DFT results

Task: estimate the B2GP-PLYP-D3(BJ)//ωB97X-D3(BJ) result for the gas-phase DEA reaction e⁻ + RuBr → Ru⁻ + Br (remark: not checked against measurements; an atom's spin-orbit lowering may be too small).
Answer: thermochemical threshold energy at 0 K 2.38 eV

Task: estimate the r2SCAN-D4//ωB97X-D3(BJ) result for the gas-phase dissociative ionization e⁻ + SiF4(py) → SiF4 + pyridine⁺ + 2 e⁻ (py: pyridine) (remark: not checked against measurements).
Answer: thermochemical threshold energy at 0 K 9.25 eV

Q: What does B2GP-PLYP-D3(BJ)//ωB97X-D3(BJ) give for GeH(PH3)⁻ formation by electron attachment to gas-phase GeH2(PH3) with loss of a neutral hydrogen atom (remark: not checked against measurements; a ground state's spin is unsure)?
A: The thermochemical threshold energy at 0 K is 2.31 eV.

Q: What does ωB97M-V//ωB97X-D3(BJ) give for dissociative ionization of gas-phase WO2I2 by electron impact to give WOI2⁺ + O + 2e⁻ (remark: not checked against measurements)?
A: The thermochemical threshold energy at 0 K is 15.15 eV.

Task: estimate the PBE0-D3(BJ)//ωB97X-D3(BJ) result for dissociative electron capture by CF3CH2I in the gas phase giving CF3 + CH2I⁻ (parent molecule: 1,1,1-trifluoro-2-iodoethane) (remark: not checked against measurements).
Answer: thermochemical threshold energy at 0 K 2.95 eV

Q: What does PBE0-D3(BJ)//ωB97X-D3(BJ) give for the gas-phase dissociative electron attachment e⁻ + RhMeF2 → RhF2⁻ + CH3 (remark: not checked against measurements)?
A: The thermochemical threshold energy at 0 K is -0.60 eV.

Q: What does r2SCAN-D4//ωB97X-D3(BJ) give for the gas-phase dissociative ionization e⁻ + CuF(dmap) → CuF + dmap⁺ (rearranged) + 2 e⁻ (dmap: 1-dimethylamino-2-propoxo) (remark: not checked against measurements)?
A: The thermochemical threshold energy at 0 K is 8.74 eV.

Task: estimate the r2SCAN-D4//ωB97X-D3(BJ) result for the gas-phase dissociative electron attachment e⁻ + NsBu2 → CH3CH2CH(CH3)NC(CH3)CH2CH3 + H⁻ (parent molecule: di-sec-butylaminyl radical) (remark: not checked against measurements).
Answer: thermochemical threshold energy at 0 K 0.68 eV

Task: estimate the PBE0-D3(BJ)//ωB97X-D3(BJ) result for dissociative ionization of gaseous W(NH2)2 to W(NH2)⁺ + NH2 + 2e⁻ by electron impact (remark: not checked against measurements; a ground state's spin is unsure).
Answer: thermochemical threshold energy at 0 K 10.74 eV

Q: What does ωB97M-V//ωB97X-D3(BJ) give for the electron-induced ionization and fragmentation of an isolated P(CF3)3 molecule into a rearranged P(CF3)2⁺ ion and a neutral CF3 fragment (2 outgoing electrons) (remark: not checked against measurements)?
A: The thermochemical threshold energy at 0 K is 11.49 eV.

Task: estimate the B2GP-PLYP-D3(BJ)//ωB97X-D3(BJ) result for the gas-phase dissociative electron attachment e⁻ + MoCp(CO)3 → Mo(CO)3⁻ + Cp (remark: not checked against measurements).
Answer: thermochemical threshold energy at 0 K 2.71 eV

Q: What does PBE0-D3(BJ)//ωB97X-D3(BJ) give for the gas-phase dissociative ionization e⁻ + As(SiH3)3 → As(SiH3)2⁺ (rearranged) + SiH3 + 2 e⁻ (remark: not checked against measurements)?
A: The thermochemical threshold energy at 0 K is 10.78 eV.

Q: What does B2GP-PLYP-D3(BJ)//ωB97X-D3(BJ) give for the gas-phase dissociative electron attachment e⁻ + WF5(SH) → WF5⁻ + SH (remark: not checked against measurements)?
A: The thermochemical threshold energy at 0 K is 0.17 eV.

Q: What does CCSD(T)//ωB97X-D3(BJ) give for the gas-phase dissociative ionization e⁻ + NEtMe2 → (CH3)2NCHCH3⁺ + H + 2 e⁻ (parent molecule: ethyldimethylamine)?
A: The thermochemical threshold energy at 0 K is 8.98 eV.

Task: estimate the CCSD(T)//ωB97X-D3(BJ) result for the gas-phase dissociative ionization e⁻ + YH(NHMe)2 → Y(NHMe)2 + H⁺ + 2 e⁻ (remark: not checked against measurements).
Answer: thermochemical threshold energy at 0 K 16.61 eV

Q: What does r2SCAN-D4//ωB97X-D3(BJ) give for the gas-phase dissociative ionization e⁻ + Ta(NtBu)(NEtMe)2 → Ta(NtBu)(NEtMe) + NEtMe⁺ (rearranged) + 2 e⁻ (remark: not checked against measurements)?
A: The thermochemical threshold energy at 0 K is 9.28 eV.

Task: estimate the ωB97M-V//ωB97X-D3(BJ) result for the gas-phase ion-pair formation e⁻ + Rh(acac)(CO) → Rh(acac)⁻ + CO⁺ + e⁻ (acac: acetylacetonato) (remark: not checked against measurements; a ground state's spin is unsure; spin-contaminated).
Answer: thermochemical threshold energy at 0 K 15.69 eV

Task: estimate the PBE0-D3(BJ)//ωB97X-D3(BJ) result for dissociative ionization of gas-phase SiHF3 by electron impact to give SiF3⁺ + H + 2e⁻ (remark: not checked against measurements).
Answer: thermochemical threshold energy at 0 K 13.28 eV

Task: estimate the r2SCAN-D4//ωB97X-D3(BJ) result for the gas-phase dissociative electron attachment e⁻ + C3F6 → CF2CFCF2 + F⁻ (parent molecule: hexafluoropropene) (remark: not checked against measurements).
Answer: thermochemical threshold energy at 0 K 1.53 eV

Task: estimate the r2SCAN-D4//ωB97X-D3(BJ) result for the gas-phase dissociative ionization e⁻ + ZrCp(OH)3 → ZrCp(OH)2⁺ + OH + 2 e⁻ (remark: not checked against measurements).
Answer: thermochemical threshold energy at 0 K 10.93 eV

Task: estimate the B2GP-PLYP-D3(BJ)//ωB97X-D3(BJ) result for the gas-phase dissociative ionization e⁻ + TiCl3(OPh) → TiCl3⁺ + OPh + 2 e⁻ (remark: not checked against measurements; spin-contaminated).
Answer: thermochemical threshold energy at 0 K 12.46 eV

Q: What does B2GP-PLYP-D3(BJ)//ωB97X-D3(BJ) give for dissociative ionization of gaseous MoCl5(SH) into MoCl4(SH) + Cl⁺ + 2 e⁻ by electron impact (remark: not checked against measurements)?
A: The thermochemical threshold energy at 0 K is 14.31 eV.

Task: estimate the r2SCAN-D4//ωB97X-D3(BJ) result for the gas-phase dissociative electron attachment e⁻ + SeCl(OiPr) → SeCl + OiPr⁻ (remark: not checked against measurements).
Answer: thermochemical threshold energy at 0 K 0.61 eV

Q: What does ωB97M-V//ωB97X-D3(BJ) give for dissociative ionization of gaseous GaCl2I into GaClI + Cl⁺ + 2 e⁻ by electron impact (remark: not checked against measurements)?
A: The thermochemical threshold energy at 0 K is 17.01 eV.